Calculated properties

| Formula | System | Method | Remark | F 1s BE (vs. E_vac of the adsorbate-free surface, one-point calibration to experiment) [eV] |
|---|---|---|---|---|
| HfO2(-111) (monoclinic, hydroxylated, 2.3 terminal OH nm⁻² + 2.3 bridging OH nm⁻²) | F atom (bonded to Ti, and to Hf of the surface; one of 2 alike) of intact adsorbed TiF4, coverage 0.76 per nm² | PBEsol ΔSCF on r2SCAN+rVV10 geometries | its lab check passed, but had no case like this | 690.39 |